First-principles data

A neutral Sn vacancy in Cd3SnSe4 (space group P4/mmm) (32-atom cell, from the pure elements) was studied in DFT-r2SCAN, where its energy of formation equals 0.47 eV.
Sr substituting for Pb in Na2PbI4 (space group Cmmm) (1 in 4) was studied in DFT-PBEsol, where its calculated largest spacing between adjacent energy levels near the Fermi level equals 2.852 eV and its calculated highest occupied to lowest unoccupied eigenvalue gap equals 2.852 eV.